First-principles data

LDA run on orthorhombic ZnSb (Pbca), (010) surface, 3.9 Å film finished: surface energy = 0.6 J/m2
MACE-MPA-0 (machine-learned potential) run on ordered Zr₀.₅Ti₀.₅Si(010) slab (P2₁/m), 5.5 Å thick film finished: surface energy = 1.9 J/m2
PBE+U run on Mg3Zn2O5 (C2/m), (100) surface, 4.3 Å film (remark: doubtful: it includes the strain energy of another functional's geometry) finished: surface energy = 2.5 J/m2
PBEsol run on TiCuAl₂(110) slab (P4/mmm), 6.0 Å thick film finished: surface energy = 1.6 J/m2
PET-OMat-S (machine-learned potential) run on Ta3Ge2Si4 (C222), (001) surface, 20.0 Å film finished: surface energy = 2.1 J/m2
r2SCAN+rVV10 run on LiNbO3-type MgSiO₃(112̄0) slab, 4.8 Å thick film (remark: doubtful: it includes the strain energy of another functional's geometry) finished: surface energy = 1.5 J/m2
PBEsol run on K₂MgH₂F₂(001) slab (I4/mmm), 13.3 Å thick film finished: surface energy = 0.1 J/m2
PBEsol run on TiNbC (P3m1), (11-20) surface, 7.6 Å film finished: surface energy = 3.0 J/m2
r²SCAN run on byströmite (MgSb₂O₆), (100) facet, 4.7 Å thick film finished: surface energy = 1.5 J/m2
PBEsol+D3(BJ) run on KLiZnS₂(100) slab (I4̄m2), 5.9 Å thick film (remark: doubtful: it includes the strain energy of another functional's geometry) finished: surface energy = 1.0 J/m2
LDA run on InGaS₃(001) slab (C2/m), 21.0 Å thick film (remark: doubtful: it includes the strain energy of another functional's geometry) finished: surface energy = 0.9 J/m2
SevenNet-l3i5 (machine-learned potential) run on PbSnSTe(112̄0) slab (R3m), 8.6 Å thick film finished: surface energy = 0.2 J/m2
PBEsol run on NbTa (Cmmm), (100) surface, 9.8 Å film finished: surface energy = 2.7 J/m2
PBE run on B20 CoGe(001) slab, 9.3 Å thick film finished: surface energy = 1.3 J/m2
LDA run on Ni2GeSi (Pmn21), (010) surface, 16.2 Å film (remark: doubtful: it includes the strain energy of another functional's geometry) finished: surface energy = 2.1 J/m2
LDA run on wurtzite InN (P63mc), (11-20) surface, 3.5 Å film finished: surface energy = 1.4 J/m2
PBE run on HgTe(100) slab (I4̄m2), 8.8 Å thick film (remark: doubtful: it includes the strain energy of another functional's geometry) finished: surface energy = 0.0 J/m2
r²SCAN run on NaYbS₂(112̄0) slab (R3̄m), 3.9 Å thick film finished: surface energy = 0.8 J/m2
PBEsol run on CdZnO2 (Cm), (010) surface, 8.5 Å film finished: surface energy = 0.9 J/m2
MACE-MPA-0 (machine-learned potential) run on TiTaO₄(110) slab (I4₁md), 4.7 Å thick film finished: surface energy = 0.8 J/m2
SevenNet-0 (machine-learned potential) run on β-Co(110) slab, 11.0 Å thick film finished: surface energy = 2.2 J/m2; vs observed: Co (Fm-3m): mean surface energy 2.282 J/m² (high temperature, near melting point)
PET-OMat-S (machine-learned potential) run on TiSnSe4 (Imma), (110) surface, 5.3 Å film finished: surface energy = 0.2 J/m2
PET-OMat-S (machine-learned potential) run on CoNiB₂(010) slab (Amm2), 8.8 Å thick film finished: surface energy = 2.7 J/m2
PBEsol run on ordered Ga₀.₅In₀.₅P₀.₅Sb₀.₅(112̄0) slab (R3m), 8.5 Å thick film finished: surface energy = 0.6 J/m2